Calculated properties

Compound	Symmetry	Method	ΔEf [eV atom⁻¹]
intermetallic MgPd5Ga	P4/mmm	r2SCAN meta-GGA	-0.5
Tm2Ni21B6 (thulium nickel boride)	Fm-3m	r2SCAN meta-GGA	-0.3
K4Pa3UO12 (potassium protactinium uranium oxide)	Im-3m	r2SCAN meta-GGA	-3.3
Ca2PdCu4Ge3 (calcium palladium copper germanide)	P-4m2	r2SCAN meta-GGA	-0.4
AuZnSb (gold zinc antimonide)	F-43m	r2SCAN meta-GGA	-0.1
Tl3PaPu2S6 (thallium protactinium plutonium sulfide)	C2/m	r2SCAN+rVV10	-1.5
Ti4Ni2In5	P2/m	r2SCAN meta-GGA	-0.3
RbAgPuS3 (rubidium silver plutonium sulfide)	P21/m	r2SCAN+rVV10	-1.4
CsTlAgCl4 (cesium thallium silver chloride)	Cmcm	r2SCAN+rVV10	-1.3
AgReO2F4	P-421m	r2SCAN+rVV10	-1.9
VNiSi (vanadium nickel silicide)	Pnma	r2SCAN meta-GGA	-0.6
KGe (potassium germanide)	I41/acd	r2SCAN meta-GGA	-0.3
intermetallic Y11Mg9Co4	Cmmm	r2SCAN meta-GGA	-0.1
LaSc2Te4 (lanthanum scandium telluride)	Cmcm	r2SCAN+rVV10	-1.6
Sc4Bi2SbSe	P2/m	r2SCAN+rVV10	-1.2
CrS6F2	C2/m	r2SCAN+rVV10	-0.7
intermetallic V5ZnAl4	P4/mmm	r2SCAN meta-GGA	-0.3
C14H14B2N2O12Pt	P-1	r2SCAN+rVV10	-0.7
intermetallic Sc3Co2Ga7	P2/m	r2SCAN meta-GGA	-0.5
Ba5AuBi2O (barium gold bismuth oxide)	P4/mmm	r2SCAN+rVV10	-1.4
Pt7Ge (platinum germanide)	Fm-3m	r2SCAN meta-GGA	-0.1
Ta4Ga2CN	P-3m1	r2SCAN meta-GGA	-0.6
Rb6InP3S14	C2/c	r2SCAN+rVV10	-1.0
intermetallic CoIr2	Pnma	r2SCAN meta-GGA	0.1